Simulation summary

formula; space group; system; functional; remark; result; observed
SnSb2O4; R-3m; under 1 GPa pressure; PBE+D3(BJ); -; volume 16 Å³ per atom; -
B1 HfN; -; -; LDA; -; "cell length a 4.464 angstrom; density 14.38 g/cm³; mean NN distance 2.232 angstrom; shortest N–X distance (X in the first shell) 2.232 angstrom; largest N–ligand distance in the first coordination shell 2.232 angstrom"; a = 4.52 Å (fcc), density 13.84 g/cm³ (fcc, theoretical density)
hexagonal close-packed La; -; +1.6% isotropic strain within the (0001) plane; LDA; doubtful; strain energy 2.164 meV/atom; -
Na2CuP; Cmcm; +2.4% uniaxial strain along [100], other dimensions held; PBEsol; -; calculated minimum direct energy gap 0.744 eV; -
Ba2TiSnO6; P4/mmm; under 8 GPa pressure; CHGNet 0.3.0+D3(BJ) (machine-learned potential); -; volume 13 Å³ per atom; -
LaBiAl2O6; P4/mmm; -; LAK; -; calculated bandgap energy 3.5 eV; -
hcp Mg; P6_3/mmc; -; LDA; -; density of electronic states g(E) within roughly 0.2 eV on either side of the Fermi level 0.411 states/eV per atom; -
cubic RbTaO3; -; -; MACE-MPA-0 (machine-learned potential); -; enthalpy of formation -2.7 eV atom⁻¹; -
Al4AsSb3; Amm2; -; r²SCAN; -; volume 28 Å³ per atom; -
Ta3Ge2Si4; Fmm2; -; MACE-MPA-0 (machine-learned potential); without LO-TO splitting; highest Γ-point phonon frequency 308 cm^-1; -
Ge2Sb2Se5; Cm; -; LDA; -; volume 25 Å³ per atom; -
K4Cd2CS2; P4/mmm; under 2 GPa pressure; PET-OMat-S (machine-learned potential); -; volume 26 Å³ per atom; -
TiVGeSi3; C2; ε_[001] = +1.6%, uniaxial; PBE; -; "density of electronic states g(E) within roughly 0.2 eV on either side of the Fermi level 0.351 states/eV per atom; strain energy 3.456 meV/atom; σ_uniaxial (tensile > 0) 4.928 GPa"; -
BiSbTe3; -; atomically thin sheet; HSE06@PBE; -; calculated bandgap energy 1.2 eV; -
ScGaAl2O6; P-3m1; -; r²SCAN; without LO-TO splitting; highest Γ-point phonon frequency 771 cm^-1; -
InSbSe2Te; R3m; -; PET-OMAD-S+D3(BJ) (machine-learned potential); -; volume 26 Å³ per atom; -